Within dielectric-dependent r2SCAN hybrid on r2SCAN geometries, copper interstitial at the 90° Shockley partial in cubic Si (space group Fd-3m) (Burgers vector 1/6⟨112⟩, line along ⟨110⟩, glide plane (111), core structure: glide set, with the single-period reconstruction, one defect per 15.4 Å of line) (remark: the same calculation in r2SCAN missed its lab check; the clean core has a lower form, which was corrected for) is found to have a defect–dislocation binding energy for q = +1, positive for attraction of 0.41 eV.